Computed values

Formula & Space group & System & Functional & Result \\
\hline
ZrErC$_4$ & Pmmm & - & PET-OMat-S (machine-learned potential) & min. optical phonon freq. at Γ (imag. as negative) -228.6 cm-1 \\
Pd$_2$Ge & P6$_3$/mmc & under an applied pressure of 3 GPa & revPBE & average volume per atom 15.4 A^3/atom \\